CuAu-ordered Ga2PAs [P-4m2], +1% biaxial strain in the (001) plane
functional: DFT (PBEsol)
remark: doubtful
direction-averaged n(0): 3.531